First-principles data

Crystal	Symmetry	Case	Method	Remark	Result
SrLaNiO4	Cmcm, orthorhombic	Ti incorporated on the La sublattice, 1 in 4	r2SCAN+rVV10	doubtful: it includes the strain energy of another functional's geometry	substitution energy 0.57 eV
Ru2CoCu4Al	R3m, rhombohedral	-	DFT (PBEsol)	-	density of states within about 0.4 eV of the Fermi level 0.784 states/eV per atom; spin polarisation near the Fermi level -14.57 %; largest spin moment on one atom 1.586 μB
MgPd14In	P4/mmm, tetragonal	neutral Pd-site vacancy (site 3 of 5), 32-atom cell	r2SCAN meta-GGA	-	mean outward shift of the defect site's first shell of neighbours -0.037 Å; largest shift of a host atom 0.048 Å
Ga2Se5	I4/m, tetragonal	Si incorporated on the Ga sublattice, 1 in 8	HSE06 hybrid DFT	doubtful: it includes the strain energy of another functional's geometry	substitution energy 1.72 eV
scheelite-type CaSeO4	-	neutral Se-site vacancy, 24-atom cell	HSE06@PBE	doubtful	computed widest gap near the Fermi level 2.475 eV
TiNiSi-type TiPtGe	-	(0 0 1) surface, 3.7 Å film	PBEsol+DMFT	-	largest lasting moment of a d shell in the paramagnet 0.524 μB; largest instantaneous moment of a d shell 1.693 μB; mass enhancement of the quasiparticles 1.439
MgYPd	P-62m, hexagonal	-	r2SCAN meta-GGA	-	density of states within about 0.4 eV of the Fermi level 0.717 states/eV per atom
MgScCu2Ga2	P-3m1, trigonal	(11-20) surface, 10.6 Å film	vdW-DF3-opt1	-	work function 4.32 eV